First-principles data

With PBEsol ΔSCF on r2SCAN+rVV10 geometries, we obtain for a surface Ti atom (bonded to 5 O, and to O of the adsorbate; 2.5 Å below the adsorbate-free surface's top heavy atom) beside intact adsorbed HCOOH on chlorinated rutile TiO2(110), with 2.6 terminal Cl and 2.6 bridging Cl per nm² (adsorbed at a surface density of 0.87 × 10¹⁴ per cm²) (remark: its lab check passed, but had no case like this; the substrate's Ti line converged slowly; less sure, as electrons probably drifted into a level that the hole pulls down; less sure for a transition metal in a compound) a Ti 2p3/2 chemical shift referenced to the substrate's own Ti 2p3/2 line of 0.18 eV.